First-principles data

When cubic WO3 (-2% uniaxial strain along [110]) is calculated with PBE (remark: doubtful), the electron effective mass m* is 0.24 m_e. As measured, unstrained WO3 (P21/c) has an electron mass of 0.9 m_e (298 K, approximate value).